With r²SCAN molecular dynamics, we obtain for the recoil ejection of SiO from the surface of initially bare β-Si3N4(10-10), then modified (2 N replaced by 3 O: 0.8 per nm²) (kick along the outward normal to the group SiO as a whole with ligands that it shared with its neighbours, which has 3 Si-N and 1 O-Si bonds to the surface and whose Si lies 1.21 Å below the highest atom, 1.32 nm² cell at 0 K, one trajectory after a recoil of 14.74 eV) a net restoring force F acting on the recoiling SiO at 6.9 fs of 9.07 eV/Å, a net restoring force F acting on the recoiling SiO at 15.03 fs of 8.85 eV/Å, a net restoring force F acting on the recoiling SiO at 25.76 fs of 4.82 eV/Å, a net restoring force F acting on the recoiling SiO at 41.68 fs of 2.18 eV/Å, a net restoring force F acting on the recoiling SiO at 62.26 fs of 0.23 eV/Å and a net restoring force F acting on the recoiling SiO at 84.2 fs of -0.06 eV/Å. Calculations on an O vacancy holding one H (charge 0; as H on metal; the missing O was bonded to 1 In, 1 Ga and 1 Zn; nearest metals In at 1.9 Å, Ga at 1.9 Å, Zn at 2.3 Å, Ga at 3.5 Å and Ga at 3.7 Å) in a-InGaZnO (In:Ga:Zn = 1:4:1) with hybrid DFT (HSE06) (remark: not checked against measurements; a learned potential made the glass; it may ionize in a larger cell) yield an energy measured from the midpoint of the two neighbouring charge states' energies (never thermodynamically stable if positive) of 1.26 eV. Calculations on Y_Ge in α-quartz germanium dioxide (charge +1, spin 1, about C1 symmetry, nucleus: O with 2 Ge at 1.75 to 1.76 Å, 5.36 Å from the atom with the most spin) with hybrid DFT (HSE06) (remark: a lower, rearranged state exists; the ground state is unsure) yield a principal component of A(¹⁷O) with the smallest absolute value of -5.43 MHz, a ¹⁷O A-tensor eigenvalue of intermediate magnitude of -5.47 MHz, a largest-magnitude principal value of the ¹⁷O hyperfine tensor of -12.4 MHz and a core spin-polarisation contribution to A_iso(¹⁷O) of 1.68 MHz. Calculations on oxygen interstitial near the heterointerface of an amorphous HfO2 film on amorphous InGa3Zn2O8 (depth 0.7 Å from interface 1 into amorphous HfO2, bonded to 1 O (charge +2), to 2 Hf + 2 Zn (charge -2), E_F at VBM(a-InGa3Zn2O8), relative to gas-phase O2 molecules) with hybrid DFT (HSE06) (remark: one site in one model; its depth differs with its charge; not checked against measurements) yield a defect formation energy in charge state +1 of -0.67 eV. Calculations on GB diffusion of Si in the Σ5 (210)[001] symmetric tilt GB of fcc Al with DFT (PBEsol) (remark: the same calculation in r2SCAN missed its lab check) yield an energy of the segregated solute minus that at its most stable site in bulk Al of -0.30 eV. With hybrid DFT (HSE06), we obtain for N_O–F_O in zircon-type ZrSiO4 (charge -1, spin 1/2, about Cs symmetry, nucleus: Si with 4 O at 1.61 to 1.63 Å, 3.67 Å from the atom with the most spin, mean of 2 alike) (remark: this charge is never the stable one; the isotropic part lacks core polarization) a ²⁹Si isotropic hyperfine coupling constant of -0.20 MHz and a ²⁹Si anisotropic HFCC A_aniso (A∥ = A_iso + 2A_aniso) of -0.60 MHz. With HISS, we obtain for C_i–Zn_Si in Si (silicon) (net magnetization 0 μB (q = 0), 1 μB (q = -1), metastable geometry for q = 0) (remark: the same atoms are lower as another defect; such barriers missed their lab check, and real ones can be far lower) a classical thermal barrier for electron capture from the 1D configuration-coordinate model, starting charge state 0 of 1.84 eV, a Marcus barrier for electron capture in charge state 0 of 1.64 eV, a classical barrier for hole capture at charge state -1 (configuration-coordinate diagram) of 1.87 eV and a Marcus barrier for valence-band hole capture by the -1 charge state of 0.96 eV. With HSE06-D3(BJ)//r²SCAN+rVV10, we obtain for the ligand transfer F* + Zn(acac)2 → acac* + ZnF(acac), which hands acac to the added Al atom (originally bonded to 5 F) on defective α-AlF3(01-12) surface with one AlF3 added as an ad-unit (simulation cell with a 1.92 nm² cross-section parallel to the surface) (remark: r2SCAN+rVV10 missed its lab check on barriers; a higher saddle may lie on the way; a lower path may exist; a more strongly bound state lies off this path; the barrier may be largely the molecule's release from another site; the product has a lower form; the products lie above the transition state; the saddle covers only part of the step) an overall barrier including desorption (largest rise from any state to a later one) of 2.44 eV. With PW6B95-D3(BJ)//ωB97X-D3(BJ), we obtain for the reactant complex of the gas-phase ligand exchange Ru(CH3)Cp(CO)2 + Al(CH3)3 → Ru(CH3)2(CO)2 + Al(CH3)2Cp (calculated as a singlet) (remark: not checked against measurements) an enthalpy change from the free reactants at 298 K of -36.4 kJ mol⁻¹. Calculations on the cleavage of the Si–O bond by H3PO4 in water for the Si(OH)3-OSi(OH)3 cluster model of SiO2 (no further explicit waters, etchant at 1 mol/L, an alternative to the lowest path found, associative path) with ωB97M-V/C-PCM//B3LYP-D4 (remark: this method missed its lab check) yield a free energy of activation ΔG_act (25 °C, max. rise from reactants or any prior minimum) of 90.4 kJ mol⁻¹. Calculations on the reaction TiCpCl3* → TiCpCl2* + Cl* on Al-terminated Al3Ti(110) precovered with 7.1 CH3 per nm² (1.4 nm² of surface per periodic cell) with harmonic transition-state theory on r²SCAN+rVV10//rev-vdW-DF2 (remark: the same calculation in rev-vdW-DF2 missed its lab check on clean surfaces' barriers; the layer has a lower arrangement that the search missed; the saddle has no imaginary mode on a rigid slab; the program warned about an electronic state; the search may have missed a lower arrangement of the layer; the layer is metastable; may be too fast, as any rise to the separated fragments isn't counted) yield a log10 γ (reaction probability per gas-phase collision with the surface, no blocking by the layer, 300 °C) of -6.9. Calculations on a Cl atom (bonded to Hf, and to Zn of the surface; one of 2 alike) of intact adsorbed HfCl4 on bare zinc-blende ZnS(110) (at a coverage of 0.82/nm²) with PBEsol ΔSCF on r²SCAN+rVV10 geometries (remark: not checked against measurements) yield an E_B(Cl 2p3/2) − E_B(Cl 2p3/2, Cl bonded to Hf in HfCl4 gas) of -1.80 eV. Calculations on Zn-doped Ge (Fd-3m, 3.4×10²⁰ cm⁻³, 0.781 at.% substitutional Zn) (periodic dopants in the neutral charge state, undoped r2SCAN lattice vectors, spin-orbit effects omitted, bottom of the conduction band taken at L) with TASK on r²SCAN geometries (remark: the same calculation in HSE06 missed its lab check) yield a ΔE_BM (pristine host, rigid-band model, equal hole density) of 0.671 eV, an optical effective mass m*_opt (undoped host, rigid bands, same hole concentration) of 0.267 m_0 and an unscreened plasma frequency ħω_p (rigid-band model of the undoped host, same hole density) of 1.88 eV. Calculations on the surface reaction CH2C(O)CHC(O)O_ads → CH2C(O)CHCO_ads + O_ads on single-crystal Pt(111) with rev-vdW-DF2 (remark: this method missed its lab check) yield an intrinsic activation energy of the surface step, from the adsorbed reactant of 1.23 eV. With DFT (PBEsol), we obtain for polar orthorhombic (Pca2_1) Hf0.5Zr0.5O2, Mg on 3.12% of cation sites, compensating O vacancies on 1.56% of O sites, uncompensated O vacancies on 1.56% of O sites (σ = 0, Zr16Hf15MgO62 SQS (one configuration), homogeneous P reversal through P4_2/nmc) (remark: not checked against measurements) a ΔE_sw (switching barrier) of 49.9 meV per formula unit, an end-point energy difference of the switching path (final minus initial) at fixed dopant arrangement of 12.5 meV per formula unit and a switched charge density along c divided by two (P_s) of 50.7 μC cm⁻². With rev-vdW-DF2, we obtain for Rh(C2H4)2(2,4-pentanedionate) adsorbed on Rh(211) with a precoverage of 7.3 CO per nm² (1.78 nm² cell, acac: acetylacetonate) (remark: this method missed its lab check on clean surfaces; it binds differently on the clean surface) a coverage-induced change in adsorption energy from the clean surface (positive if weaker) of 1.16 eV. With DFT (r2SCAN), we obtain for substitutional P on the B site at the B-core 30° Shockley partial in BAs (boron arsenide) in F-43m, cubic (Burgers vector 1/6⟨112⟩, line along ⟨110⟩, glide plane (111), core structure: glide set, with its core atoms paired along the line, one defect per 13.5 Å of line) (remark: this method missed its lab check in Si) a dislocation binding energy of the defect with charge 0, positive if attractive of 1.71 eV. With RPBE on r²SCAN+rVV10 geometries, we obtain for single Pb atom on freestanding 1T-PtSe2 monolayer with two Se vacancies at nearest sites on opposite faces (remark: not checked against measurements; leaving the opening costs more) a barrier to cross the sheet from its landing position of 1.44 eV. Calculations on MoTe2 (2H polytype, P63/mmc) containing 2.6×10²⁰ I atoms per cm³ on 1% of its Te lattice sites (layered bulk, neutral dopants in a periodic supercell, undoped r2SCAN+rVV10 lattice parameters, without SOC) with r²SCAN on r²SCAN+rVV10 geometries (remark: not checked against measurements; the sampled k-points may miss some valleys) yield a height of the Fermi level above the conduction band bottom in the undoped crystal with the same free-electron density and a uniform neutralising background of 0.079 eV. Calculations on a single Mo adatom on W(110)-(2×1)-O with 0.5 ML of O in threefold hollow sites (surface reaction allowed) with RPBE (remark: the same calculation in r2SCAN+rVV10 missed its lab check; it reacts with the surface, and a lower structure may well be missing) yield an E_b = E_slab + E_atom − E_slab+atom of 3.82 eV. With r²SCAN+rVV10, we obtain for EtOH adsorbed on α-cristobalite SiO2(101) with 4.9 OCH3 per nm² (molecular adsorption, coverage 0.61 nm⁻²) (remark: distant slab atoms move, so it may depend on the cell's size) a minimum non-bonding separation of adsorbate H from surface O of 2.33 Å. With transition-state theory with Eckart tunneling on ωB97M-V//ωB97X-D3(BJ), we obtain for CoCl2 + HCOOH → Co(HCOO)Cl + HCl (gas-phase protonolysis) (remark: this method missed its lab check on rates; overstated, as the saddle lies below the reactants) a log₁₀[k_∞(100 °C)/(cm³ molec⁻¹ s⁻¹)] of -10.9, a log₁₀[k_∞(200 °C)/(cm³ molec⁻¹ s⁻¹)] of -11.3, a log₁₀[k_∞(300 °C)/(cm³ molec⁻¹ s⁻¹)] of -11.6 and a log₁₀[k_∞(400 °C)/(cm³ molec⁻¹ s⁻¹)] of -11.7. Calculations on an F atom (bonded to Ti) of intact adsorbed TiF4 on clean Ru(0001) (at a coverage of 0.99/nm²) with r²SCAN ΔSCF on r²SCAN+rVV10 geometries (remark: its lab check passed, but had no case like this) yield a BE(F 1s) relative to the Fermi edge with single-line experimental calibration of 683.86 eV. Calculations on Si3H8(ads) → SiH3SiH2SiH2(ads) + H(ads) on TiSi2(111) (C54 phase, Si termination, I precoverage 5.9 nm⁻²) (1.36 nm² of surface per periodic cell) with harmonic transition-state theory on rev-vdW-DF2 (remark: this method missed its lab check on clean surfaces' barriers; the layer has a lower arrangement that the search missed; the layer rearranges into a higher form than its reference, and a lower one may exist; any barrier to entering the layer is left out) yield a log10 γ (reaction probability per gas-phase collision with the surface, no blocking by the layer, 300 °C) of -6.6.